{"formula": "low-density amorphous InGaZnO4 (4.75 g/cm³)", "case": "Zn atom (bonded to 3 O and 1 H; to 3 O without the defect; 1.69 Å from the defect) at an O vacancy holding one H (charge -1; as H on metal; the missing O was bonded to 2 Ga and 1 Zn; nearest metals Zn at 1.7 Å, Ga at 1.7 Å, Ga at 2.9 Å, Ga at 3.5 Å and In at 3.8 Å)", "xc": "r2SCAN meta-GGA", "remark": "such values missed their lab check; a learned potential made the glass; metals trap two of the electrons, and in HSE06 such forms are almost never as stable as charge +1", "C_Q(⁶⁷Zn) [MHz]": -22.5, "asymmetry η_Q of the quadrupole coupling tensor": 0.62}